formula; space group; case; theory; average volume per atom [Å3/atom]
Ge3Si; C2/m; -1.6% biaxial strain in the (100) plane; PBEsol; 22